We ran OFR2 on InGa2Al (space group P4/mmm) and found that its energy of formation is 0.15 eV/atom. When rock-salt NbC (+0.75% [111] uniaxial strain) is calculated with PET-MAD-S 1.6 (machine-learned potential), the energy relative to the unstrained cell is 0.296 meV/atom and the uniaxial stress, positive in tension is 1.226 GPa. When AlGaSnI6 (space group R3) is calculated with r2SCAN+D3(BJ), the lattice constant a is 7.389 Å, the lattice constant c is 23.41 Å, the density is 4.398 g/cm³, the mean distance to the nearest neighbour is 2.628 Å, the shortest distance from I to its first shell of neighbours is 2.559 Å and the longest distance from I to its first shell of neighbours is 2.664 Å. We ran r2SCAN+D3(BJ)-ATM on BaSr3N4Cl2 (space group P1) and found that its energy of formation is -1.45 eV/atom. When CaNiRuSi2 (space group I-4m2) (on the lattice of CaPdRuSi2) is calculated with rSCAN, the density of states within about 0.2 eV of the Fermi level is 0.454 states/eV per atom. We ran DFT-PBEsol on HfZr2Pd (space group P4/mmm) (remark: doubtful) and found that its Drude plasma energy (along c) is 3.854 eV and its resistivity times mean free path, ρλ (along c) is 13.14 10⁻¹⁶ Ω m². We ran DFT-HSE06 on Ni4Zn3Al (space group I4/mmm) and found that its density of states within about 0.2 eV of the Fermi level is 0.272 states/eV per atom, its shear modulus (Hill average) is 72.18 GPa, its Young's modulus (Hill average) is 187.7 GPa, its elastic constant C11 is 245.9 GPa, its elastic constant C12 is 84.67 GPa and its elastic constant C13 is 140.6 GPa. We ran DFT-r2SCAN on Ti6CuRu2Zn3 (space group Cmmm) and found that its density of states within about 0.4 eV of the Fermi level is 0.679 states/eV per atom, its highest zone-centre vibration of the computed cell is 292.1 cm⁻¹ and its energy of mixing from Ti2RuZn and Ti2CuZn in the P4/mmm structure is 9.947 meV/atom. We ran DFT-PBEsol on GaAlBP3 (space group Imm2) and found that its theoretical band gap is 0.63 eV. When WPtAg (space group P4/nmm) is calculated with DFT-HSE06, the density of states within about 0.2 eV of the Fermi level is 0.328 states/eV per atom, the shear modulus (Hill average) is 69.44 GPa, the Young's modulus (Hill average) is 185.7 GPa, the elastic constant C11 is 392.1 GPa, the elastic constant C12 is 103.6 GPa and the elastic constant C13 is 121.7 GPa. We ran r2SCAN+rVV10 on ordered CsMg0.5Cd0.5Br3 (space group Fm-3m) (remark: doubtful: it includes the strain energy of another functional's geometry) and found that its energy of formation is -1.85 eV/atom. When CsAuHgTe2 (space group Cmme) is calculated with DFT-PBEsol, the mean electron mass is 0.39 m_e.